First-principles data

- interstitial H near the Al2O3–GaAs(001) interface (As-terminated GaAs), d = 1.0 Å into GaAs from interface #2, lower As-term. GaAs(001) face/Al2O3, CN = 1 (As) for q = +1, CN = 1 (As) for q = -1: HSE06 (remark: one site in one model; a metastable level; this method missed its lab check; includes rebonding) vertical CTL from q = 0 to q = -1 with respect to the GaAs VBM 1.45 eV, structural relaxation energy after vertical charging, q = 0 to q = -1 0.90 eV, mass-weighted displacement ΔQ between charge states 0 and -1 7.0 amu^½ Å